First-principles data

With GGA-PBE, we obtain for a sheet of HfZrTiS6 an a-axis lattice constant of 6.213 Å, an average nearest-neighbor distance of 2.480 Å and an out-of-plane distance between the outermost atoms of 2.872 Å.
In the lab, unstrained Se (gray, hexagonal, P3121) shows a density of 4.809 g/cm³. In the lab, unstrained Se (hexagonal, P3121) shows a = 4.366, c = 4.959 Å (298 K). With PBE+D3(BJ), we obtain for elemental selenium (No. 152) (+1.5% biaxial strain in the (0001) plane) an a-axis lattice constant of 4.120 Å, a unit cell dimension c of 5.096 Å, a calculated density of 5.250 g/cm^3, an average nearest-neighbor distance of 2.437 Å, a shortest Se–neighbor distance in the first coordination shell of 2.437 Å and a longest Se bond length in the first coordination shell of 2.437 Å.
Calculations on Sn5CuO6 (P4mm) (at 4 GPa) with r2SCAN+D3(BJ) yield an a-axis lattice constant of 3.761 Å, a unit cell dimension c of 12.94 Å, a calculated density of 6.830 g/cm^3, an average nearest-neighbor distance of 2.131 Å and an average of the 4 shortest interatomic distances from the Cu site of 1.923 Å.
When SiO2 (hexagonal quartz-like) is measured, the density is 2.65 g/cm³. Calculations on silicon dioxide (No. 46) with GGA-PBEsol yield an a-axis lattice constant of 9.872 Å, a unit cell dimension b of 8.608 Å, a unit cell dimension c of 5.141 Å, a calculated density of 1.827 g/cm^3, an average nearest-neighbor distance of 1.616 Å and a minimum pair distance r$_{min}$ around Si sites of 1.609 Å.
With PBE+U, we obtain for VCs$_{2}$OF$_{5}$ (No. 63) an a-axis lattice constant of 9.207 Å, a unit cell dimension b of 9.356 Å and a unit cell dimension c of 9.042 Å.
With r²SCAN, we obtain for ordered In$_{0.5}$Al$_{0.5}$N (No. 156) an a-axis lattice constant of 3.314 Å, a unit cell dimension c of 16.33 Å, a calculated density of 5.448 g/cm^3, an average nearest-neighbor distance of 1.963 Å and a minimum pair distance r$_{min}$ around In sites of 2.094 Å.
As measured, LiAlH4 (P21/c) has a density of 0.917 g/cm³ (relative density). Calculations on β-LAH with GGA-PBEsol yield an a-axis lattice constant of 4.508 Å, a unit cell dimension c of 9.935 Å, a calculated density of 1.249 g/cm^3, an average nearest-neighbor distance of 1.713 Å, a shortest Li–neighbor distance in the first coordination shell of 2.015 Å and a longest Li bond length in the first coordination shell of 2.114 Å.
Calculations on CrTaC$_{2}$ (No. 187) (at 5 GPa) with GGA-PBE yield an a-axis lattice constant of 3.551 Å, a unit cell dimension c of 4.199 Å, a calculated density of 9.306 g/cm^3, an average nearest-neighbor distance of 2.050 Å, a shortest Ta–neighbor distance in the first coordination shell of 2.050 Å and a longest Ta bond length in the first coordination shell of 2.100 Å.